RhCdIn (Imma)
functional: WC
remark: doubtful: it includes the strain energy of another functional's geometry
energy of mixing from RhIn2 and RhCd2 in the I4/mcm structure: -48.73 meV/atom